rev-vdW-DF2//r²SCAN+rVV10 gives the reaction [C2H5O]* + MoOCl4 → Cl* + [C2H5O]MoOCl3 at a full inhibitor layer of ethanol (bound by EtOH + OH* → C2H5O* + H2O; 3.4 per nm²) on amorphous SiO<sub>2</sub> with 4.1 OH per 100 Å² of surface (simulation cell cross-section 1.45 nm²) (remark: not checked against measurements; an unconfirmed saddle; one patch of a glass that a learned potential made; the slab has a lower form) a transition-state energy referenced to the reactants at infinite separation of 0.55 eV and an E<sub>a</sub> from the adsorbed state of 1.13 eV. rev-vdW-DF2 on r²SCAN+rVV10 geometries gives the reaction Si-C + NH3 → Si-NH2 + H-C of one molecule with one Si-C bond in hydrogenated amorphous silicon carbonitride (SiCN:H) with 21% H (modelled as Si46N32C26H28) (lowest found in a search over such bonds) (remark: barely checked against measurements; the glass is a bond-switching model; this glass's gap and easiest reactions may be those of defects; probably about 0.2 eV too low, to judge by coupled cluster on molecules) a barrier height ΔE‡ relative to the infinitely separated molecule and glass of 0.42 eV. ωB97M-V//r²SCAN+rVV10 predicts that the reaction [C2H3O2]* + Ru(tmm)(CO)3 → [C2H3O2]Ru(tmm)(CO)2* + CO (Ru(tmm)(CO)3 = tricarbonyl(trimethylenemethane)ruthenium) at a full inhibitor layer of acetic acid (bound by AcOH + NH2* → C2H3O2* + NH3; 4.3 per nm²) on amorphous Si<sub>3</sub>N<sub>4</sub> surface with 4.3 NH<sub>2</sub> nm⁻² and 4.3 NH nm⁻² (simulation cell cross-section 1.16 nm²) (remark: not checked against measurements; an unconfirmed saddle; its edge-sharing tetrahedra may be unusually reactive; one patch of a glass that a learned potential made; the slab has a lower form) has a transition-state energy referenced to the reactants at infinite separation of 1.17 eV and an E<sub>a</sub> from the adsorbed state of 1.90 eV. r²SCAN+rVV10 gives the reaction MoF6 → MoF6* (between the inhibitors) at a full inhibitor layer of butanal (bound by butanal → C4H7O* + ½ H2; 5.6 per nm²), less one molecule per cell, on bare TiN(100) (1.78 nm² cell) (remark: not checked against measurements; a lower path may exist; the top may be a constrained point on the way into the layer) a transition-state energy referenced to the reactants at infinite separation of -1.36 eV and an E<sub>a</sub> from the adsorbed state of 2.81 eV. r²SCAN+rVV10 gives the reaction [C5H7O2]* + Hf(NMe2)4 → NMe2* + [C5H7O2]Hf(NMe2)3* (Hf(NMe2)4 = tetrakis(dimethylamido)hafnium) at a full inhibitor layer of acetylacetone (enol) (bound by Hacac + OH* → C5H7O2* + H2O; 3.6 per nm²), less one molecule per cell, on amorphous Al<sub>2</sub>O<sub>3</sub> with 7.2 OH per 100 Å² of surface (simulation cell cross-section 1.11 nm²) (remark: not checked against measurements; an unconfirmed saddle; one patch of a glass that a learned potential made; the slab has a lower form) a transition-state energy referenced to the reactants at infinite separation of 1.57 eV and an E<sub>a</sub> from the adsorbed state of 2.37 eV. HSE06-D3(BJ)//r²SCAN+rVV10 gives the reaction Ru(tmm)(CO)3 → C7H5O3Ru* + H* (by C-H scission, and then H2O leaves to the gas; Ru(tmm)(CO)3 = tricarbonyl(trimethylenemethane)ruthenium) at a full inhibitor layer of acetylacetone (enol) (bound by Hacac + OH* → C5H7O2* + H2O; 2.8 per nm²), less one molecule per cell, on Co native oxide surface model: wurtzite CoO(0001), 5.7 OH/nm², all bridging (simulation cell cross-section 1.40 nm²) (remark: not checked against measurements; an unconfirmed saddle; other bonds change too) a transition-state energy referenced to the reactants at infinite separation of 0.19 eV, an E<sub>a</sub> from the adsorbed state of 0.84 eV and a transition-state energy difference between the inhibited and uninhibited surfaces (inhibited − uninhibited, each at its best site) of -0.08 eV. HSE06-D3(BJ)//r²SCAN+rVV10 gives the reaction HfCp(NMe2)3 → HfCp(NMe2)3* (between the inhibitors; HfCp(NMe2)3 = (cyclopentadienyl)tris(dimethylamido)hafnium) at a full inhibitor layer of 1,3-dimethylimidazol-2-ylidene (bound by IMe + H* → C5H9N2*; 0.8 per nm²) on amorphous HfO2 with 6.7 OH per nm² (1.19 nm² cell) (remark: not checked against measurements; one patch of a glass that a learned potential made; the top may be a constrained point on the way into the layer) a transition-state energy referenced to the reactants at infinite separation of -1.01 eV and an E<sub>a</sub> from the adsorbed state of 0.39 eV. RPBE//r²SCAN+rVV10 predicts that the reaction C6H6N* + H2 → aniline + H* at a full inhibitor layer of aniline (bound by aniline → C6H6N* + ½ H2; 2.0 per nm²) on clean cobalt (0001) surface (simulation cell cross-section 1.47 nm²) (remark: r2SCAN+rVV10 missed its lab check on layers' densities and losses) has a transition-state energy referenced to the reactants at infinite separation of 0.64 eV, a largest step barrier relative to a minimum on the path of 0.56 eV, a ΔE<sub>rxn</sub> (separated reactants → adsorbed products) of -0.50 eV, an overall reaction energy, separated reactants to separated products of -1.46 eV and a byproduct desorption energy, E<sub>des</sub> of -0.96 eV. HSE06-D3(BJ)//r²SCAN+rVV10 predicts that the reaction N-H* + RuO4 → N-RuO3(OH)* on amorphous Si2N2O with 1.7 NH2, 3.4 OH and 3.4 NH per nm² (1.18 nm² cell) (remark: r2SCAN+rVV10 missed its lab check on barriers; its edge-sharing tetrahedra may be unusually reactive; one patch of a glass that a learned potential made; the slab has a lower form) has a transition-state energy referenced to the reactants at infinite separation of 0.97 eV. r²SCAN+rVV10 predicts that the reaction Mo(NtBu)2(NMe2)2 → Mo(NtBu)2(NMe2)* + NMe2* (Mo(NtBu)2(NMe2)2 = bis(tert-butylimido)bis(dimethylamido)molybdenum) at a full inhibitor layer of aniline (bound by aniline → C6H6N* + ½ H2; 2.0 per nm²) on bare W(110) (1.48 nm² cell) (remark: not checked against measurements; an unconfirmed saddle) has a transition-state energy referenced to the reactants at infinite separation of -0.04 eV, an E<sub>a</sub> from the adsorbed state of 1.12 eV and a transition-state energy difference between the inhibited and uninhibited surfaces (inhibited − uninhibited, each at its best site) of 5.40 eV. rev-vdW-DF2//r²SCAN+rVV10 predicts that the reaction [C5HF6O2]* + HfCp(NMe2)3 → NMe2* + [C5HF6O2]Hf(C5H5)(NMe2)2* (HfCp(NMe2)3 = (cyclopentadienyl)tris(dimethylamido)hafnium) at a full inhibitor layer of hexafluoroacetylacetone (enol) (bound by Hhfac → C5HO2F6* + ½ H2; 2.7 per nm²) on clean copper (111) surface (simulation cell cross-section 1.48 nm²) (remark: not checked against measurements; from a constrained structure, not a true saddle) has a transition-state energy referenced to the reactants at infinite separation of 1.77 eV and an E<sub>a</sub> from the adsorbed state of 2.30 eV. rev-vdW-DF2//r²SCAN+rVV10 gives the reaction TiCl4 → TiCl3* + Cl* at a full inhibitor layer of acetic acid (bound by AcOH → C2H3O2* + ½ H2; 7.6 per nm²) on bare Ru(0001) (1.57 nm² cell) (remark: not checked against measurements; the inhibitors move aside, over an unknown barrier) a transition-state energy referenced to the reactants at infinite separation of 1.75 eV, a transition-state energy difference between the inhibited and uninhibited surfaces (inhibited − uninhibited, each at its best site) of 4.52 eV and a ΔE<sub>rxn</sub> (separated reactants → adsorbed products) of 0.79 eV.